Formula & Symmetry & Case & Functional & Remark & Result \\
\hline
Mo3Si & Pm-3n & Li migration by the vacancy mechanism, on Mo's site, paired with a vacancy of Mo & RPBE on r2SCAN geometries & not checked against measurements & solute-vacancy binding energy (positive if they attract) 0.18 eV \\
Si & Fd-3m & interstitial Mo at the perfect 60° dislocation, Burgers vector 1/2⟨110⟩, line along ⟨110⟩, glide plane (111), core structure: glide set, with a 5/7 ring and its core atoms paired along the line, one defect per 15.4 Å of line & DFT-r2SCAN & this method missed its lab check; the clean dislocation would itself be charged & binding energy to the dislocation (positive if they attract, charge 0) 0.39 eV \\
interstitial O near the interface of amorphous Al2O3 on β-Ga2O3(-201) & - & 0.7 Å into the β-Ga2O3 from interface 1, bonded to 1 Al + 1 Ga + 1 O at charge +1, bonded to 3 Al at charge -2 & DFT-HSE06 & one site in one model; shallow levels aren't counted; the defect moves or rebonds away from this site; its depth differs with its charge & stable charge with the Fermi level at the VBM of β-Ga2O3 1 e; stable charge with the Fermi level at the CBM of β-Ga2O3 -2 e \\
gaseous IF5 & - & name: iodine pentafluoride & binary-encounter-Bethe (BEB) theory on G0W0 levels//ωB97X-D3(BJ) & not checked against measurements & total electron-impact ionization cross section at 15 eV 0.0695 Å²; total electron-impact ionization cross section at 20 eV 1.19 Å²; total electron-impact ionization cross section at 30 eV 4.11 Å²; total electron-impact ionization cross section at 50 eV 7.40 Å²; total electron-impact ionization cross section at 70 eV 8.82 Å²; total electron-impact ionization cross section at 100 eV 9.49 Å² \\